Calculated properties

According to rVV10, monoclinic C14H8Se2 [P2_1/c] (pressurized to 1.5 GPa) has a calculated Eg^dir of 2.168 eV.